an extra Cu atom in amorphous Ni60Nb40 (relaxed from the largest voids, mean over sites) was studied in PBEsol on r2SCAN geometries (remark: not checked against measurements; a learned potential made the glass; other atoms move most in some hops), where its solution energy at the saddle point of the lowest-barrier hop, relative to bulk Cu equals 1.83 eV.
Within r²SCAN, Mo_i in amorphous Ni60Nb40 (largest-void insertion with ionic relaxation, mean of the per-site values) (remark: not checked against measurements; a learned potential made the glass; some hops end in hardly any well) is found to have a solution energy at the saddle point of the lowest-barrier hop, relative to bulk Mo of 2.41 eV.
Within r²SCAN, Al_i in amorphous Ru80P20 (largest-void insertion with ionic relaxation, mean of the per-site values) (remark: not checked against measurements; a learned potential made the glass; other atoms move most in some hops) is found to have a solution energy at the saddle point of the lowest-barrier hop, relative to bulk Al of 0.60 eV.
Cu_i in amorphous Ni50Ta50 (largest-void insertion with ionic relaxation, mean of the per-site values) was studied in PBEsol on r2SCAN geometries (remark: not checked against measurements; a learned potential made the glass; other atoms move most in some hops), where its solution energy at the saddle point of the lowest-barrier hop, relative to bulk Cu equals 2.21 eV.
Within RPBE on r2SCAN geometries, Ag_i in amorphous Ru50Ta50 (largest-void insertion with ionic relaxation, mean of the per-site values) (remark: not checked against measurements; a learned potential made the glass; some hops end in hardly any well) is found to have a solution energy at the saddle point of the lowest-barrier hop, relative to bulk Ag of 2.76 eV.
Within r²SCAN, Mg_i in amorphous Ru50Ta50 (largest-void insertion with ionic relaxation, mean of the per-site values) (remark: not checked against measurements; a learned potential made the glass; other atoms move most in some hops) is found to have a solution energy at the saddle point of the lowest-barrier hop, relative to bulk Mg of 2.54 eV.
an extra Sn atom in amorphous Ru50Ta50 (relaxed from the largest voids, mean over sites) was studied in PBEsol on r2SCAN geometries (remark: not checked against measurements; a learned potential made the glass; other atoms move most in some hops; some hops end in hardly any well), where its solution energy at the saddle point of the lowest-barrier hop, relative to bulk Sn equals 2.12 eV.
Within PBEsol on r2SCAN geometries, Rh_i in amorphous Ru70Ta30 (largest-void insertion with ionic relaxation, mean of the per-site values) (remark: not checked against measurements; a learned potential made the glass; other atoms move most in some hops) is found to have a solution energy at the saddle point of the lowest-barrier hop, relative to bulk Rh of 1.53 eV.
Al_i in amorphous Cu50Zr50 (largest-void insertion with ionic relaxation, mean of the per-site values) was studied in r²SCAN (remark: not checked against measurements; a learned potential made the glass; other atoms move most in some hops), where its solution energy at the saddle point of the lowest-barrier hop, relative to bulk Al equals 0.44 eV.
Within PBEsol on r2SCAN geometries, Ni_i in amorphous Ni60Nb40 (largest-void insertion with ionic relaxation, mean of the per-site values) (remark: not checked against measurements; a learned potential made the glass; other atoms move most in some hops) is found to have a solution energy at the saddle point of the lowest-barrier hop, relative to bulk Ni of 1.39 eV.
Cu_i in amorphous Cu50Zr50 (largest-void insertion with ionic relaxation, mean of the per-site values) was studied in PBEsol on r2SCAN geometries (remark: not checked against measurements; a learned potential made the glass; other atoms move most in some hops), where its solution energy at the saddle point of the lowest-barrier hop, relative to bulk Cu equals 0.79 eV.
Within RPBE on r2SCAN geometries, Al_i in amorphous Ru50Ti50 (largest-void insertion with ionic relaxation, mean of the per-site values) (remark: not checked against measurements; a learned potential made the glass; other atoms move most in some hops; some hops don't start from their lowest state; the glass settled further at some sites) is found to have a solution energy at the saddle point of the lowest-barrier hop, relative to bulk Al of 0.26 eV.
an extra Ru atom in amorphous Ru50Ti50 (relaxed from the largest voids, mean over sites) was studied in PBEsol on r2SCAN geometries (remark: not checked against measurements; a learned potential made the glass; some hops don't start from their lowest state; the glass settled further at some sites; some hops end in hardly any well), where its solution energy at the saddle point of the lowest-barrier hop, relative to bulk Ru equals 0.71 eV.